Calculated properties

InCr4NiSe8 (F-43m) was studied in DFT-LDA (remark: doubtful), where its near-Fermi-level density of states (DOS, window half-width ≈ 0.4 eV) equals 0.482 states/eV per atom, its spin polarisation near the Fermi level equals 62.22 % and its highest spin moment of any atom equals 2.912 Bohr magnetons.

KAgGe<sub>2</sub>H<sub>6</sub> (Pm, no. 6) was studied in hybrid DFT (HSE06), where its bulk modulus equals 8 GPa.